Crystal; Symmetry; Method; Result
CaMg₂BN₃; P4/mmm, #123; DFT (PBE); computed E_gap 0.00 eV
Ba₃Fe₇O₁₂(BO₃); R3, #146; r2SCAN meta-GGA; "calculated density 4.87 g cm⁻³; energy relative to the most stable decomposition products 15 meV per atom; cohesive energy (E_coh) 5.52 eV per atom"